crystal  space group  system  measured  theory  result
MoReS2Te2  P-6m2, no. 187  -  -  PBE+D3(BJ)  density of states within about 0.2 eV of the Fermi level 0.423 states/eV per atom
GeSnO3  Pm-3m, no. 221  -  -  B3LYP  computed smallest direct gap 3.982 eV
α-quartz SiO2  P3221, no. 154  -  electronic permittivity = 2.4 (α-quartz)  PBE+D3(BJ)  mean electronic relative permittivity 2.464
Hf3NbN4  C2/m, no. 12  ε_biax = -1.2% in the (010) plane  -  PBEsol  longest distance from N to its first shell of neighbours 2.260 Å; strain normal to the (010) plane 0.829 %